At the r2SCAN+rVV10 level, a 3-atom Mg cluster on bare NiAl(110) (lowest flat-lying form) shows a minimum Mg–Mg distance within the cluster of 3.05 Å, a shortest interatomic distance to Ni in the surface of 2.52 Å, a Q_Bader of the cluster of 2.86 e, a net Hirshfeld spin moment of the cluster of 0.0 μB and an E_adh (vs. isolated cluster at its as-adsorbed geometry, positive if bound) of 5.49 eV. According to r2SCAN meta-GGA, an O atom (bonded to 1 In, 1 Ga and 2 Zn at 1.92 to 2.17 Å) in amorphous In-Ga-Zn oxide (In:Ga:Zn = 1:3:6) (defect-free, quenched sample 8) (remark: such values missed their lab check; a learned potential made the glass) has a ¹⁷O NMR quadrupolar coupling parameter C_Q of -2.00 MHz and a quadrupolar asymmetry of 0.18. According to PBEsol on r2SCAN geometries, an extra Co atom in amorphous Ta2O5 (Fermi level at mid-gap) (remark: not checked against measurements; a learned potential made the glass) has a thermodynamically stable charge state of 2 e. At the r2SCAN meta-GGA level, the recoil ejection of F from the surface of α-cristobalite SiO2(101) slab bearing 4.9 fluorine atoms per square nanometer (kick 50° from the outward normal at a random open azimuth to the F atom, which has 1 F-Si bond to the surface and is outermost, 1.63 nm² cell at 0 K) (remark: on a coarse k-mesh that may miss the band edges) shows a calculated band gap Eg of the slab prior to recoil of 7.09 eV. According to RPBE//rev-vdW-DF2, SiCl4 adsorbed on Si-terminated ZrSi2(021) (axes c < a < b) (remark: the same calculation in rev-vdW-DF2 missed its lab check) has a surface binding energy of the adsorbate, Eb (negative if bound) of 0.21 eV and a formation energy relative to HCl(g), SiH4(g) and H2(g) of -2.54 eV. At the rev-vdW-DF2 level, HCOO adsorbed on the Rh(111) surface with 1.9 preadsorbed EtCp ligands per nm² (1.57 nm² cell) shows a Bader charge on the adsorbate (net) of -0.60 e, a work function change upon adsorption, ΔΦ of 0.01 eV and a highest-frequency harmonic mode of the adsorbate of 2889 1/cm. At the r2SCAN+rVV10 level, bare m-WO3(001) with adsorbed SiH2Cl2 (coverage 0.92 per nm², reacted: split into SiHCl2 (on O) and OH (with O from the surface, unbound), 1 Si-H bond opened) (remark: not checked against measurements; other products may be lower) shows an adsorption energy of the reacted state relative to the gas-phase molecule (negative if exothermic) of -1.85 eV. At the DFT (PBEsol) level, adsorbed atomic N on the (110) surface of RuAl (Pm-3m) (unreconstructed, with the step along [1-11], on the vicinal (5 4 -1) surface with terraces 10.9 Å wide, one N per 10.3 Å of step, with N at the step, bonded to 1 Ru of the step's edge and 1 Ru of the terrace) shows a vertical distance above the unrelaxed step edge, smaller of 2 distinct values of 1.00 Å, an adsorbate height above the unrelaxed step edge (higher of 2 distinct values) of 1.02 Å, an in-plane distance from the unrelaxed step edge towards the lower terrace, minimum of 2 distinct values of -1.57 Å, an offset from the unrelaxed step edge towards the lower terrace, higher of its 2 distinct values of -0.87 Å, a nearest-neighbor N–Ru distance (smaller of 2 distinct values) of 1.84 Å and a distance from nitrogen to the closest ruthenium atom (greater of 2 distinct values) of 1.85 Å. According to DFT (PBEsol), the band of the torsion of OH bonded to Ge (one mode per cell) at the reacting site after the step O-H* + HfCl4 → O-HfCl3* + HCl on Ge(100)-(2×1) with 0.5 ML OH and 0.5 ML H (one of each on every dimer, OH all on one side of the row) (1.3 nm² cell) (remark: not checked against measurements; the product may have lower forms; rough, from few k-points) has an IR intensity per cell summed over both in-plane directions of 380 km/mol. At the r2SCAN+rVV10 level, one adsorbed Au atom on a (111)-oriented Ni substrate compressed by 1.5% along both in-plane directions (remark: not checked against measurements) shows an activation energy for adatom hopping along the easiest direction of 0.087 eV. According to r2SCAN+rVV10 on r2SCAN geometries, an extra Ge atom in amorphous SiBCN with 8% H (mean over cells' lowest sites) (remark: not checked against measurements; the glass is a bond-switching model; the guest binds to a flaw of the glass in some cells; charge or spin leaves the guest in some cells; a charge between them is left out, as it didn't stay on the guest; inside a band) has a (+4/+2) thermodynamic transition level above the valence band edge of -0.82 eV. At the transition-state theory on RPBE-D3(0) on r2SCAN+rVV10 geometries level, one Si atom on free-standing monolayer 1H-WS2 with two S vacancies, one in each face and as close as they can be (remark: not checked against measurements; bonds of the sheet break open; rough, by a factor of ten or more; no tunnelling) shows a decadic logarithm of the rate coefficient in s⁻¹ for surmounting the through-sheet barrier from the landing site at 25 °C of -36.5 and a decadic logarithm of the rate coefficient in s⁻¹ for surmounting the through-sheet barrier from the landing site at 400 °C of -9.0.